[MS-B86bl] Al7P6As [Imm2], Mg substituting for Al (site 1 of 4), 1 in 14 (remark: doubtful: the moment doesn't fit the electron count, so bands are partly filled on this k-mesh): net spin magnetization integrated over the cell = 0.633 μB, max. atomic spin moment ms = 0.073 μB
[r2SCAN+rVV10] ε-indium monoselenide, substitutional Mo on the Se site (site 1 of 2), 1 in 16: net spin magnetization integrated over the cell = 4 μB, max. atomic spin moment ms = 3.211 μB
[LDA] Ba2IrZnO6 [Fm-3m], Cl substituting for O, 1 in 18 (remark: not the ground state; doubtful: the moment doesn't fit the electron count, so bands are partly filled on this k-mesh): net spin magnetization integrated over the cell = 5.373 μB, max. atomic spin moment ms = 1.201 μB
[PBEsol] ordered Zr0.75Ti0.25O2 [P-43m, No. 215], substitutional Bi on the Ti site, 1 in 4: net spin magnetization integrated over the cell = 1 μB, max. atomic spin moment ms = 0.148 μB
[PBEsol+SOC] CsGeO6I [P312, No. 149], neutral F interstitial, 27-atom cell: net spin magnetization integrated over the cell = 0.998 μB, max. atomic spin moment ms = 0.420 μB, highest atom-resolved orbital moment mL in absolute value = 0.001 μB
[GAM] strontium zirconate [Pnma, No. 62], substitutional In on the Sr site, 1 in 8: net spin magnetization integrated over the cell = 0.999 μB, max. atomic spin moment ms = 0.429 μB
[optB86b-vdW] AgAlO2 [P63/mmc], Re substituting for Al, 1 in 8 (remark: doubtful: the moment doesn't fit the electron count, so bands are partly filled on this k-mesh): net spin magnetization integrated over the cell = 2.419 μB, max. atomic spin moment ms = 2.046 μB
[LDA] alpha-cobalt dicyanamide, substitutional Fe on the Co site, 1 in 4: net spin magnetization integrated over the cell = 3 μB, max. atomic spin moment ms = 0.862 μB